First-principles data

| Crystal | Space group | Method | Density of states within about 0.2 eV of the Fermi energy [states/eV per atom] |
|---|---|---|---|
| PtGaSi | P4/nmm | optB86b-vdW | 0.331 |